Computed values

transition-state theory on optB88-vdW//r²SCAN+rVV10 gives the reaction Ru(tmm)(CO)3 → C7H5O3Ru* + H* (by C-H scission; Ru(tmm)(CO)3 = tricarbonyl(trimethylenemethane)ruthenium) at a full inhibitor layer of butanethiol (bound by BuSH → C4H9S* + ½ H2; 5.7 per nm²), less one molecule per cell, on pristine Ru(0001) (at a gas pressure of 10 Pa, in a 1.57 nm² simulation cell) (remark: not checked against measurements; an unconfirmed saddle; assumes that the H is carried off; with estimated vibrations) a log10 of the net rate per site in s⁻¹ at 150 °C, ignoring competing reactions of -8.0, a log10 of the net rate per site in s⁻¹ at 250 °C, ignoring competing reactions of -6.7 and a log10 of the net rate per site in s⁻¹ at 350 °C, ignoring competing reactions of -5.8.

transition-state theory on rev-vdW-DF2//r²SCAN+rVV10 predicts that the reaction HfCl4 → HfCl3* + Cl* at a full inhibitor layer of aniline (bound by aniline → C6H6N* + ½ H2; 3.9 per nm²) on pristine Cu(100) (at a gas pressure of 10 Pa, in a 1.01 nm² simulation cell) (remark: not checked against measurements; the inhibitors move aside, over an unknown barrier; the product can fall back, so it assumes a further step that takes 1 s; the top may be a constrained point on the way into the layer; with estimated vibrations) has a log10 of the net rate per site in s⁻¹ at 150 °C, ignoring competing reactions of -8.5, a log10 of the net rate per site in s⁻¹ at 250 °C, ignoring competing reactions of -9.2 and a log10 of the net rate per site in s⁻¹ at 350 °C, ignoring competing reactions of -9.6.

transition-state theory on optB88-vdW//r²SCAN+rVV10 predicts that the reaction OH* + Si(nBu)(OH)3 → C4H11O3Si* + H2O (Si(nBu)(OH)3 = butyltrihydroxysilane) on OH-terminated amorphous SiO2 (4.1 OH nm⁻²) (at a gas pressure of 10 Pa, in a 1.45 nm² simulation cell) (remark: r2SCAN+rVV10 missed its lab check on sticking probabilities; one patch of a glass that a learned potential made; the adsorbed and transition states count from slightly different forms of the surface; the reference surface relaxed to a lower form; the slab has a lower form; with estimated vibrations) has a log10 of the net rate per site in s⁻¹ at 150 °C, ignoring competing reactions of -2.9, a log10 of the net rate per site in s⁻¹ at 250 °C, ignoring competing reactions of -1.4, a log10 of the net rate per site in s⁻¹ at 350 °C, ignoring competing reactions of -1.6 and a log10 of the net rate per site in s⁻¹ at 450 °C, ignoring competing reactions of -1.7.

transition-state theory on r²SCAN+rVV10 gives the reaction SiMe2(nBu)(NMe2) → C8H20NSi* + H* (by C-H scission, on the surface's metal atoms; SiMe2(nBu)(NMe2) = butyl(dimethylamino)dimethylsilane) on pristine TiN(100) (at a gas pressure of 10 Pa, in a 1.16 nm² simulation cell) (remark: this method missed its lab check on sticking probabilities; assumes that the H is carried off; crowded by its periodic images) a log10 of the net rate per site in s⁻¹ at 150 °C, ignoring competing reactions of -4.0, a log10 of the net rate per site in s⁻¹ at 250 °C, ignoring competing reactions of -3.2, a log10 of the net rate per site in s⁻¹ at 350 °C, ignoring competing reactions of -3.3 and a log10 of the net rate per site in s⁻¹ at 450 °C, ignoring competing reactions of -3.4.

transition-state theory on r²SCAN+rVV10 predicts that the reaction MoCl5 → MoCl4* + Cl* at a full inhibitor layer of hexanethiol (bound by HexSH → C6H13S* + ½ H2; 6.1 per nm²) on pristine W(110) (at a gas pressure of 10 Pa, in a 1.48 nm² simulation cell) (remark: not checked against measurements; each molecule is taken to wait as the bound ion; from a constrained structure, not a true saddle; the adsorbed precursor is ionized, so this holds only at about one per cell; the final products' energy is unknown; the inhibitors move aside, over an unknown barrier; the top may be a constrained point on the way into the layer; with estimated vibrations) has a log10 of the net rate per site in s⁻¹ at 250 °C, ignoring competing reactions of -22.6, a log10 of the net rate per site in s⁻¹ at 400 °C, ignoring competing reactions of -17.7 and a log10 of the net rate per site in s⁻¹ at 550 °C, ignoring competing reactions of -14.6.

transition-state theory on HSE06-D3(BJ)//r²SCAN+rVV10 gives the reaction N-H* + RuO4 → N-RuO3(OH)* on Si-H/NH-terminated β-Si3N4(0001) (6.0 and 6.0 nm⁻², respectively) (at a gas pressure of 10 Pa, in a 1.50 nm² simulation cell) (remark: r2SCAN+rVV10 missed its lab check on sticking probabilities; an electron probably moves on adsorption; its electronic state is in doubt; the product can fall back, so it assumes a further step that takes 1 s; with estimated vibrations) a log10 of the net rate per site in s⁻¹ at 150 °C, ignoring competing reactions of -25.4, a log10 of the net rate per site in s⁻¹ at 250 °C, ignoring competing reactions of -22.8, a log10 of the net rate per site in s⁻¹ at 350 °C, ignoring competing reactions of -21.0 and a log10 of the net rate per site in s⁻¹ at 450 °C, ignoring competing reactions of -19.7.

transition-state theory on HSE06-D3(BJ)//r²SCAN+rVV10 predicts that the reaction O-H* + Ru(PhEt)(Et-chd) → O-Ru(PhEt)(Et-chd·H)* (Ru(PhEt)(Et-chd) = (1-ethyl-1,4-cyclohexadiene)(ethylbenzene)ruthenium) on OH-terminated amorphous HfO2 (6.7 OH nm⁻²) (at a gas pressure of 10 Pa, in a 1.19 nm² simulation cell) (remark: r2SCAN+rVV10 missed its lab check on sticking probabilities; a lower path may exist; a structure isn't fully relaxed; crowded by its periodic images; one patch of a glass that a learned potential made; the product can fall back, so it assumes a further step that takes 1 s) has a log10 of the net rate per site in s⁻¹ at 150 °C, ignoring competing reactions of -10.6, a log10 of the net rate per site in s⁻¹ at 250 °C, ignoring competing reactions of -9.2, a log10 of the net rate per site in s⁻¹ at 350 °C, ignoring competing reactions of -10.1 and a log10 of the net rate per site in s⁻¹ at 450 °C, ignoring competing reactions of -11.0.

transition-state theory on rev-vdW-DF2//r²SCAN+rVV10 gives the reaction MoO2Br2 → MoOBr2* + O* on pristine Mo(110) (at a gas pressure of 10 Pa, in a 1.12 nm² simulation cell) (remark: this method missed its lab check on sticking probabilities; a higher saddle may lie on the way; a structure isn't fully relaxed; an unconfirmed saddle; other bonds change too; the adsorbed molecule has a nearly broken bond; the product can fall back, so it assumes a further step that takes 1 s; with estimated vibrations) a log10 of the net rate per site in s⁻¹ at 150 °C, ignoring competing reactions of 3.8, a log10 of the net rate per site in s⁻¹ at 250 °C, ignoring competing reactions of 3.2, a log10 of the net rate per site in s⁻¹ at 350 °C, ignoring competing reactions of 2.7 and a log10 of the net rate per site in s⁻¹ at 450 °C, ignoring competing reactions of 2.3.